Task: estimate the r2SCAN result for TmMn₆Ge₆ (P6/mmm).
Answer: electrons per atom (filled shells, Ge 4p) 2.9 and band centre from the Fermi level (filled shells, Ge 4p) -3.57 eV

Task: estimate the r2SCAN+rVV10 result for BaLaCuTe₂S (Cmcm).
Answer: electrons per atom (filled shells, Ba 5p) 6.0, band centre from the valence band top (filled shells, Ba 5p) -13.17 eV, electrons per atom (filled shells, La 5d) 2.0, electrons per atom (filled shells, La 4f) 0.2, band centre from the valence band top (filled shells, La 4f) -1.36 eV and electrons per atom (filled shells, Cu 3d) 9.8